Calculations on an isolated sheet of NbMoSe₄ (C2/m, No. 12) (2-layer stack) with r2SCAN meta-GGA yield a D(E) averaged from about 0.2 eV below to about 0.2 eV above E_F of 0.536 states/eV per atom. With r2SCAN+D3(BJ)-ATM, we obtain for gallium replacing titanium in Ba₂ZrTiO₆ (Fm3̄m, No. 225) (1/4 substitution) (remark: doubtful) a total spin moment m_s of the cell of 0.333 Bohr magnetons and a largest single-site spin moment (m_max) of 0.032 Bohr magnetons. With HSE06 hybrid DFT, we obtain for Pd₃NiSi₄ (Pm, No. 6) a D(E) averaged from about 0.4 eV below to about 0.4 eV above E_F of 0.228 states/eV per atom. Calculations on neutral antisite aluminum on the yttrium sublattice in LaYZnAl (F4̄3m, No. 216) (32-atom cell, μ_i = μ_i(pure element)) with r2SCAN meta-GGA yield a defect formation enthalpy ΔH_f of 0.94 eV. With DFT (PBEsol), we obtain for a neutral lanthanum vacancy (9-fold site) in La₃W₂N₆ (I4/mmm, No. 139) (33-atom cell, μ_i = μ_i(pure element)) a defect formation enthalpy ΔH_f of 3.85 eV. Calculations on Ce₄S₅O₃ (P4̄3m, No. 215) with SevenNet-0 (machine-learned potential) (remark: doubtful: the cell and its end members may not have kept one structure) yield a formation energy referenced to the Fm3̄m phases of CeO₂ and CeS₂ of 331.5 meV atom⁻¹. Calculations on a neutral Fe-on-Ni antisite (site 5 of 5) in Fe3PtNi8 (P2/m) (24-atom cell, from the pure elements) with MACE-MPA-0 (machine-learned potential) yield a defect formation enthalpy ΔH_f of 0.23 eV. With LDA (VWN), we obtain for a sheet of ZrSe2 (P63mc) (1 layer) an average electron effective mass of 0.36 mₑ. Calculations on the (112̄0) facet of BaPtZn (P6̄m2, No. 187) (4.4 Å slab) with DFT (PBEsol) yield a surface energy σ of 0.69 J/m^2. With r2SCAN meta-GGA, we obtain for a neutral osmium vacancy in Sr₂OsH₆ (Fm3̄m, No. 225) (72-site supercell) a total spin moment m_s of the cell of 2 Bohr magnetons and a largest single-site spin moment (m_max) of 0.154 Bohr magnetons. With AFQMC, we obtain for zinc blende aluminum phosphide (F4̄3m, No. 216) a K_0 of 93 GPa. Experimentally, it has a bulk modulus of 95 GPa. Calculations on a neutral aluminum vacancy (site 3 of 3) in GaAl₃Sb₄ (Cc, No. 9) (32-atom cell, μ_i = μ_i(pure element)) with vdW-DF-cx (remark: doubtful: it includes the strain energy of another functional's geometry) yield a defect formation enthalpy ΔH_f of 2.42 eV.